At the r²SCAN+U+rVV10 level, MnCrI4 (space group C2/m) shows an onset of opposite-spin states below the top of the valence band of 1.09 eV and an onset of opposite-spin states above the bottom of the conduction band of 1.63 eV.
At the r²SCAN+U level, Li<sub>4</sub>Fe<sub>5</sub>Sb<sub>3</sub>O<sub>16</sub> (space group Cm) shows an onset of opposite-spin states below the top of the valence band of 0.12 eV and an onset of opposite-spin states above the bottom of the conduction band of 0.30 eV.
At the r²SCAN+U level, CaMg30NiO32 (space group P4/mmm) shows an onset of opposite-spin states below the top of the valence band of 0.44 eV and an onset of opposite-spin states above the bottom of the conduction band of 0.76 eV.
According to r²SCAN+U, SrV<sub>2</sub>O(PO<sub>4</sub>)<sub>2</sub> (space group Pnma) has an onset of opposite-spin states below the top of the valence band of 2.22 eV and an onset of opposite-spin states above the bottom of the conduction band of 1.24 eV.
According to r²SCAN+U, CuPdPuO<sub>6</sub> (space group P-1) has an onset of opposite-spin states below the top of the valence band of 0.36 eV and an onset of opposite-spin states above the bottom of the conduction band of 0.35 eV.
At the r²SCAN+U+rVV10 level, Ag5NiCl12 (space group C2/m) shows an onset of opposite-spin states below the top of the valence band of 0.07 eV and an onset of opposite-spin states above the bottom of the conduction band of 0.08 eV.
According to r²SCAN+U, CaCrNpO<sub>6</sub> (space group P-31c) has an onset of opposite-spin states below the top of the valence band of 1.16 eV and an onset of opposite-spin states above the bottom of the conduction band of 0.09 eV.
At the r²SCAN+U level, BaV<sub>2</sub>F<sub>7</sub> (space group P2<sub>1</sub>/c) shows an onset of opposite-spin states below the top of the valence band of 4.91 eV and an onset of opposite-spin states above the bottom of the conduction band of 2.07 eV.
According to r²SCAN+rVV10, CeAcUS<sub>6</sub> (space group P-31c) has an onset of opposite-spin states below the top of the valence band of 0.50 eV and an onset of opposite-spin states above the bottom of the conduction band of 0.01 eV.
At the r²SCAN+rVV10 level, Tl<sub>3</sub>Bi<sub>2</sub>CrSe<sub>6</sub> (space group C2/m) shows an onset of opposite-spin states below the top of the valence band of 0.03 eV and an onset of opposite-spin states above the bottom of the conduction band of 0.38 eV.
At the r²SCAN+U level, Rb<sub>3</sub>K<sub>3</sub>PuI<sub>8</sub> (space group R-3m) shows an onset of opposite-spin states below the top of the valence band of 3.55 eV and an onset of opposite-spin states above the bottom of the conduction band of 0.09 eV.
According to r²SCAN+rVV10, C<sub>18</sub>H<sub>12</sub>F<sub>4</sub>MnN<sub>2</sub>O<sub>6</sub> (space group P-1) has an onset of opposite-spin states below the top of the valence band of 1.80 eV and an onset of opposite-spin states above the bottom of the conduction band of 0.02 eV.
According to r²SCAN+rVV10, Gd<sub>2</sub>I<sub>5</sub> (space group P2<sub>1</sub>/m) has an onset of opposite-spin states below the top of the valence band of 1.85 eV and an onset of opposite-spin states above the bottom of the conduction band of 0.07 eV.
At the DFT (r2SCAN) level, K<sub>2</sub>MgPuS<sub>4</sub> (space group P2/m) shows an onset of opposite-spin states below the top of the valence band of 0.61 eV and an onset of opposite-spin states above the bottom of the conduction band of 1.37 eV.
According to r²SCAN+U, Cs<sub>2</sub>NiPu<sub>3</sub>O<sub>12</sub> (space group P-1) has an onset of opposite-spin states below the top of the valence band of 0.34 eV and an onset of opposite-spin states above the bottom of the conduction band of 0.37 eV.
At the r²SCAN+U+rVV10 level, CsYCoCl<sub>6</sub> (space group C2) shows an onset of opposite-spin states below the top of the valence band of 0.07 eV and an onset of opposite-spin states above the bottom of the conduction band of 1.60 eV.